Simulation summary

cubic Se2 Zn1 (#225); DFT-LDA; density of states within about 0.2 eV of the Fermi level 0.579 states/eV per atom; mean Fermi velocity 8.871 10⁵ m/s